Calculations on a Sc$_6$RuCo(100) slab (I4/mmm, No. 139) (film 8.9 angstroms in thickness) with r2SCAN meta-GGA yield a net magnetic moment μ of 0.24 μB/atom.
Calculations on the neutral point defect Si$_{Ge}$ (site 2 of 5) in ordered Si$_{0.5}$Ge$_{2.5}$N$_4$ (Pm, No. 6) (28-atom cell, μ$_i$ = μ$_i$(pure element)) with DFT (PBEsol) yield a formation energy E$_f$ of -2.39 eV.
Calculations on a K$_2$CdGeO$_4$(100) slab (I-4, No. 82) (film 8.8 angstroms in thickness) with r2SCAN+D3(BJ)-ATM yield an E$_{surf}$ of 0.70 J/m².
Calculations on a neutral Sn vacancy in ScZnSn (Pnma) (24-atom cell, from the pure elements) with DFT-LDA (remark: doubtful: it includes the strain energy of another functional's geometry) yield a formation energy E$_f$ of 1.79 eV.
With DFT-LDA, we obtain for BaBrI (P-62m, No. 189) a m$_e$* of 0.54 mₑ.
Calculations on LaScI2Br2 (Pm) with rVV10 yield a DOS within ~0.4 eV of E$_F$ of 0.778 states/eV per atom, a modulus of rigidity (Hill average) of 9.74 GPa, an E$_{VRH}$ of 25.38 GPa, an alloy formation enthalpy from the P21/m parent compounds ScIBr and LaIBr of 18.11 meV atom⁻¹ and a Poisson's ratio (Voigt–Reuss–Hill average) of 0.303.
With r2SCAN+D3(BJ), we obtain for InAlTe$_3$ (Cmc2$_1$, No. 36) a theoretical band-gap energy of 0.89 eV.
Measurements on CuI (F-43m) find an electron mass of 0.33 m_e (weighted average over directions). With rVV10, we obtain for β-CuI (P-3m1, No. 164) a m$_e$* of 0.20 mₑ.
With DFT (PBEsol), we obtain for a Rb$_2$CaSn$_2$Se$_4$(010) slab (C2/m, No. 12) (film 8.3 angstroms in thickness) an E$_{vac}$ − E$_{VBM}$ of 4.34 eV.
With r2SCAN+SOC, we obtain for a neutral C vacancy (next to 6 Hf) in HfZrCS (P-3m1) (32-atom cell, from the pure elements) (remark: doubtful: it includes the strain energy of another functional's geometry) a formation energy E$_f$ of 3.63 eV.
Calculations on a PdCu$_2$(001) slab (I4/mmm, No. 139) (film 17.8 angstroms in thickness) with r2SCAN meta-GGA yield a work function φ of 4.42 eV.
Calculations on Tl2CrF6 (P-3m1) with DFT (PBEsol) yield a polycrystalline shear wave velocity of 1.107 km/s and a θ$_D$ from elastic constants of 149.0 K.
In the lab, Pd (phase not stated) shows a work function of 5.2 eV (approximate, in vacuum). With MS1, we obtain for a Pd(0001) slab (R-3m, No. 166) (film 20.4 angstroms in thickness) a work function φ of 5.21 eV.
Calculations on La5CoIn (P4/mmm) with r2SCAN meta-GGA yield a cell volume per atom of 29.9 Å³ per atom.
Calculations on Ca$_2$Au$_4$Ga$_3$Sn (P-4m2, No. 115) with r2SCAN meta-GGA yield a lattice constant a of 4.429 Å and a lattice constant c of 10.80 Å.
With r2SCAN meta-GGA, we obtain for Mg$_5$Pt$_{20}$Zn$_{14}$Sn (I4/m, No. 87) a lattice constant a of 9.091 Å and a lattice constant c of 14.16 Å.
Calculations on the neutral point defect Vac$_{B}$ in Nb$_3$Ru$_5$B$_2$ (P4/mbm, No. 127) (40 atoms per supercell) with r2SCAN meta-GGA yield a DOS within ~0.4 eV of E$_F$ of 0.322 states/eV per atom.
With HSE06 hybrid DFT, we obtain for the (100) surface of CaRh2GaSi (P4/nmm) (6.2 Å film) (remark: doubtful: it includes the strain energy of another functional's geometry) an E$_{surf}$ of 1.39 J/m².
Calculations on a BaYCo$_4$P$_4$(101) slab (P4/mmm, No. 123) (film 14.1 angstroms in thickness) with HSE06 hybrid DFT (remark: doubtful: it includes the strain energy of another functional's geometry) yield an E$_{surf}$ of 1.14 J/m².
Calculations on the (010) face of Ga₂SSeTe (Cm) (t_film = 7.8 Å) with HSE06 hybrid DFT yield a nearest-neighbor distance averaged over all atoms of 2.334 Å, a slab thickness between the outermost nuclei of 7.430 Å and a shortest interatomic distance of 2.190 Å.
With DFT (PBEsol), we obtain for Zr substituting for Hf in Hf2FeIr (Fm-3m) (1 in 16) a DOS within ~0.4 eV of E$_F$ of 0.572 states/eV per atom, a spin polarization ratio near the Fermi energy of 38.13 %, a net spin magnetic moment per cell of 7.386 Bohr magnetons and a maximum site-projected spin moment of 1.278 Bohr magnetons.
With SevenNet-l3i5 (machine-learned potential), we obtain for a neutral Ca interstitial in Ca2Rh3NiGa4 (P-4m2) (30-atom cell, from the pure elements) a formation energy E$_f$ of 1.80 eV.
With r2SCAN meta-GGA, we obtain for Pb$_7$Sn$_2$ (P-31m, No. 162) a cell volume per atom of 30.4 Å³ per atom.
Calculations on the point defect Hg$_{In}$ in La$_2$InBi$_5$ (Cmmm, No. 65) (1 out of 4) with r2SCAN+SOC (remark: doubtful: it includes the strain energy of another functional's geometry) yield a substitutional energy of -0.06 eV.